Simulation summary

Calculations on Al on the Hf sublattice at the 180° domain boundary on (010) in polar orthorhombic HfO<sub>2</sub> (Pca2_1, No. 29) (tetragonal pattern retained, polar layers in registry, -2% biaxial strain perpendicular to the polar axis, charge state -1, defect at fractional (0, 0, 0) of the non-polar parent, 52 Å² of wall area per defect) with r2SCAN+rVV10 (remark: not checked against measurements; uncorrected for its images' field, which can attract the wall) yield an absolute difference in defect energy between the two domains of 0.000 eV. With LDA on r2SCAN+rVV10 geometries, we obtain for Al on the Hf sublattice at the 180° domain boundary on (010) in polar orthorhombic Hf<sub>0.5</sub>Zr<sub>0.5</sub>O<sub>2</sub> (Pca2_1, No. 29) (tetragonal pattern not reversed, polar layers in register, cations ordered plane by plane alternating along c, biaxially strained -2% across the polar axis, charge -1, defect at (0, 0, 0) of the non-polar parent's unit cell, 53 Å² of wall per defect) (remark: not checked against measurements; uncorrected for its images' field, which can attract the wall) an absolute difference in defect energy between the two domains of 0.040 eV.